Simulation summary

Calculations on a freestanding (011)-oriented ZrO2 thin film 8 cation layers thick, cut from the ferroelectric orthorhombic Pca2_1 phase (polarization along c, 1 NH2⁻ adsorbed on the positive surface and 1 H⁺ on the negative surface per 38 Å² cell) with r²SCAN on r²SCAN+rVV10 geometries (remark: not checked against measurements; rough, as the bare film leaves this phase) yield a ΔE_rxn per pair of charges added to the faces (clean-slab reference, NH3 consumed, exothermic if negative) of -0.115 eV. With HSE06 on r²SCAN+rVV10 geometries, we obtain for a free-standing (101) film of 6 cation layers cut from polar orthorhombic (Pmn21) HfO2 (indexed on a 3.4 × 5.1 × 3.8 Å cell, with 1 × (F⁻ added on the positive face and O replaced by F on the negative face) per 26 Å² cell) (remark: not checked against measurements; includes the effect of the field from its faces' net charge; it may have no barrier to the lower form; rough, as the bare film leaves this phase; only metastable) a per-pair energy of placing charges on the bare film's surfaces by reaction with HF and elimination of H2O (negative means energetically favourable) of 0.136 eV. Calculations on a T-phase (P42/nmc) Hf0.5Zr0.5O2 (100) film with 8 layers of metal ions and vacuum on both sides (planes indexed in a 3.6 × 3.6 × 5.2 Å lattice, alternating hafnium and zirconium planes, 2 F replacing oxygen at each of 3 site(s) per 37 Å² per face) with LDA on r²SCAN+rVV10 geometries (remark: not checked against measurements; it may have no barrier to the lower form; rough, as the bare film leaves this phase; only metastable) yield a formation energy of the F-substituted slab from the clean slab and HF with loss of H2O, per O replaced by 2 F (negative if favourable) of -1.777 eV. With LDA on r²SCAN+rVV10 geometries, we obtain for a wurtzite AlN (0001) slab model (space group P63mc, 2 cation layers, no substrate) (2×2 cell, with 1 × (N³⁻ added on the positive face and N³⁻ taken off on the negative face) per 33 Å² cell, faces named by its polarization as cut) (remark: not checked against measurements; unsure, as the film's gap is nearly or fully closed in r2SCAN+rVV10; the film left that phase as it relaxed, and what it became depends on the search; the phase may yet survive in DFT; rough, as the bare film leaves this phase) a formation energy per surface charge pair, referenced to the bare film (negative values are favorable) of 7.228 eV. Calculations on a free-standing (101) film of 6 cation layers cut from rutile (P42/mnm) TiO2 (2×1 cell, with 2 NH3 taken up on each face per 50 Å² cell) with r²SCAN+rVV10 yield an adsorption energy per NH3 relative to the bare film (negative if favorable) of -1.447 eV.